extra O atom at an interstitial site near the amorphous Al2O3/amorphous InGaZn4O7 interface, at a depth of 5.7 Å in amorphous InGaZn4O7 from interface 1, bonded to 1 Ga + 2 Zn for q = +1 and to 3 Ga for q = -2 / HSE (remark: one site in one model; the defect moves or rebonds away from this site; this method missed its lab check; includes rebonding) / vertical transition level relative to the a-InGaZn4O7 valence band maximum, q = +1 → 0 2.79 eV / relaxation energy after the vertical transition from charge +1 to 0 1.66 eV / mass-weighted atomic displacement on charge capture or emission, ΔQ (+1/0) 6.9 amu^½ Å